Calculated properties

cubic CaZnSn in F-43m, (110) surface plane, t_film = 7.0 Å by r2SCAN -> electron affinity 3.72 eV